{"formula": "S₇Ta₂TeW₂", "sg": "P3m1, trigonal", "case": "neutral sulfur vacancy (V_S) (site 5 of 7), 36-atom cell", "xc": "HSE06+D3(BJ)", "D(E) averaged from about 0.4 eV below to about 0.4 eV above EF [states/eV per atom]": 0.229}
{"formula": "AgAuMg₂", "sg": "Fm3̄m, cubic", "xc": "DFT-r2SCAN", "D(E) averaged from about 0.4 eV below to about 0.4 eV above EF [states/eV per atom]": 0.262}